First-principles data

InAlSe$_3$ [P6$_3$/mmc, hexagonal]
functional: PBEsol
remark: doubtful
near-Fermi-level density of states (DOS, window half-width ≈ 0.2 eV): 0.014 states/eV per atom

HfSn2Se6 [P-3m1], on the lattice of HfPt2Se6
functional: rev-vdW-DF2
near-Fermi-level density of states (DOS, window half-width ≈ 0.2 eV): 0.088 states/eV per atom

Mg$_5$ZnO$_6$ [Cmmm, orthorhombic]
functional: PBE
harmonic mean of the directional hole effective masses: 0.852 m₀
shear modulus (VRH average): 108.2 GPa
Young's modulus (Voigt–Reuss–Hill average): 263.2 GPa
isotropic Poisson ratio (VRH): 0.216
longitudinal sound velocity v$_l$ (polycrystalline): 8.599 km/s

WSnS$_4$ [P-6m2, hexagonal]
functional: PBE+D3(BJ)
remark: without LO-TO splitting
ω$_{max}$(Γ): 403 cm^-1

Ga2NP [P3m1], +3% biaxial strain in the (0001) plane
functional: PBE
mean atomic volume: 16.9 A^3/atom

Ru$_2$NiGe$_2$Si [P3m1, trigonal], at a pressure of 12 GPa
functional: optB88-vdW
computed E$_{gap}$: 0.00 eV

ordered Mg$_{1.5}$Zn$_{1.5}$In$_2$N$_4$ [C2, monoclinic]
functional: PBE
remark: doubtful: it includes the strain energy of another functional's geometry
formation energy from the elements: 0.04 eV per atom

GeSi7 [Amm2], +0.5% uniaxial strain along [001]
functional: CHGNet 0.3.0 (machine-learned potential)
mean atomic volume: 20.9 A^3/atom

Cu2SO4, sheet
functional: r2SCAN+SOC
IP: 5.43 eV

YInGa2O6 [P-3m1]
functional: MACE-MPA-0 (machine-learned potential)
mean atomic volume: 12.4 A^3/atom

Mg$_4$CuO$_5$ [I4/mmm, tetragonal], (001) biaxial strain, ε = +1%
functional: PBEsol
a-axis length: 3.003 Å
unit cell dimension c: 20.87 Å
ρ: 4.250 g/cm3
average nearest-neighbor distance: 2.077 Å
minimum first-shell distance around O: 2.050 Å
maximum distance from O to its first-shell neighbors: 2.124 Å

ordered In$_{0.75}$Ga$_{0.125}$Al$_{0.125}$N [Pm, monoclinic]
functional: SevenNet-l3i5+D3(BJ) (machine-learned potential)
remark: without LO-TO splitting
ω$_{max}$(Γ): 695 cm^-1

Zr$_2$As$_3$NS$_{12}$ [Pm, monoclinic]
functional: PBE
computed E$_{gap}$: 0.64 eV

PbFCl-type CaFBr [P4/nmm, tetragonal]
functional: PBE
remark: doubtful: it relaxed to a cell whose proportions differ from the given one's by over 8%
mean atomic volume: 22.5 A^3/atom

AuIn$_2$Sn$_2$ [I4mm, tetragonal]
functional: PET-OMAD-S (machine-learned potential)
mean atomic volume: 23.8 A^3/atom

Mg4TeO7 [F-43m], -1.2% biaxial strain in the (001) plane
functional: PBEsol
remark: doubtful
harmonic mean of the directional hole effective masses: 1.999 m₀